* MoW2N3 [P-6m2]: DFT-PBEsol density of states within about 0.2 eV of the Fermi level 0.526 states/eV per atom, shear modulus (Hill average) 172.3 GPa, Young's modulus (Hill average) 450.0 GPa, elastic constant C11 674.3 GPa, elastic constant C12 198.8 GPa, elastic constant C13 253.2 GPa
* B2 ruthenium aluminide, under biaxial strain of +2.4% in the (001) plane, other dimensions fixed: revTPSS density of states within about 0.2 eV of the Fermi level 0.832 states/eV per atom, mean Fermi velocity 5.313 10⁵ m/s, energy relative to the unstrained cell 22.44 meV/atom, mean in-plane stress, positive in tension 10.71 GPa
* HfZr3CN3 [P3m1], +0.75% shear strain between [1-100] and [0001]: SCAN density of states within about 0.2 eV of the Fermi level 0.254 states/eV per atom
* CoPt2TiSi4 [Pm]: WC density of states within about 0.2 eV of the Fermi level 0.392 states/eV per atom
* NbTi4N5 [C2/m]: LDA (VWN) density of states within about 0.2 eV of the Fermi level 0.433 states/eV per atom
* CrMoC2 [P4/mmm]: DFT-PBE density of states within about 0.2 eV of the Fermi level 0.416 states/eV per atom, mean Fermi velocity 4.227 10⁵ m/s, spin polarisation near the Fermi level -3.29 %, largest spin moment on one atom 2.197 μB
* Si4C3Ge [Amm2]: PBE+D3(BJ) density of states within about 0.2 eV of the Fermi level 0.097 states/eV per atom
* ordered Sn0.5Ge0.5 [F-43m]: DFT-PBEsol (remark: doubtful) density of states within about 0.2 eV of the Fermi level 0.063 states/eV per atom
* Ge2VSbTe5 [P3m1], +0.8% biaxial strain in the (0001) plane: DFT-r2SCAN density of states within about 0.2 eV of the Fermi level 0.394 states/eV per atom, spin polarisation near the Fermi level 84.05 %, largest spin moment on one atom 2.328 μB
* niobium dioxide (NbO2) [I4_1/amd]: DFT-PBE density of states within about 0.2 eV of the Fermi level 0.261 states/eV per atom
* V2HfO6 [C222], ferromagnetically ordered: DFT-PBE density of states within about 0.2 eV of the Fermi level 0.238 states/eV per atom, spin polarisation near the Fermi level 96.94 %, largest spin moment on one atom 0.941 μB
* NiAs-type CrSb [P63/mmc], at 5 GPa: DFT-PBEsol density of states within about 0.2 eV of the Fermi level 0.597 states/eV per atom, spin polarisation near the Fermi level 20.31 %, largest spin moment on one atom 2.429 μB; vs measured: CrSb (P63/mmc) at ambient pressure: ordered moment = 2.7 μB (for Cr, 298 K, neutron diffraction)
* VHfSiGe [Pmm2]: DFT-PBEsol density of states within about 0.2 eV of the Fermi level 0.685 states/eV per atom
* NbTi2Hf2N5 [R3m], -0.5% (0001) biaxial strain: DFT-PBE density of states within about 0.2 eV of the Fermi level 0.367 states/eV per atom, energy relative to the unstrained cell 0.753 meV/atom, mean in-plane stress, positive in tension -2.302 GPa
* SnNbS2Se2 [P3m1]: r²SCAN+rVV10 density of states within about 0.2 eV of the Fermi level 0.394 states/eV per atom
* CrCTe [Cmc2_1], in the MoCTe lattice: PBE+D3(BJ) density of states within about 0.2 eV of the Fermi level 0.454 states/eV per atom, spin polarisation near the Fermi level 24.23 %, largest spin moment on one atom 2.030 μB
* NiRh2Al5 [Pmm2]: DFT-PBEsol density of states within about 0.2 eV of the Fermi level 0.394 states/eV per atom
* Ni4SiPd3 [Pm], ↑↓↑↓ spin stacking of (010) planes: DFT (LDA) density of states within about 0.2 eV of the Fermi level 1.295 states/eV per atom, largest spin moment on one atom 0.000 μB
* tetragonal tungsten disilicide [I4/mmm], -0.5% (001) biaxial strain: DFT-r2SCAN density of states within about 0.2 eV of the Fermi level 0.070 states/eV per atom
* Si2CGe [Pmn2_1], -0.75% (001) biaxial strain: DFT-PBE density of states within about 0.2 eV of the Fermi level 0.172 states/eV per atom
* α-tin [Fd-3m]: DFT-PBEsol (remark: doubtful) density of states within about 0.2 eV of the Fermi level 0.068 states/eV per atom
* MoHfN2 [Pnnm], ε_[010] = -0.5%, uniaxial: DFT-PBEsol density of states within about 0.2 eV of the Fermi level 0.434 states/eV per atom, energy relative to the unstrained cell 0.606 meV/atom, uniaxial stress, positive in tension -3.153 GPa
* palladium (Pd): revPBE density of states within about 0.2 eV of the Fermi level 2.118 states/eV per atom, mean Fermi velocity 2.927 10⁵ m/s
* Hf4CN3 [R-3m], +3% uniaxial strain along [0001]: DFT-PBEsol density of states within about 0.2 eV of the Fermi level 0.268 states/eV per atom, energy relative to the unstrained cell 11.95 meV/atom, uniaxial stress, positive in tension 11.12 GPa